DFT results

At the RPBE//rev-vdW-DF2 level, the decomposition of surface-bound CH<sub>3</sub>CH<sub>2</sub>CH to surface-bound CH<sub>3</sub>CH<sub>2</sub>C and hydrogen adatom on Ir(100) shows an activation barrier from the adsorbed reactant of 0.20 eV.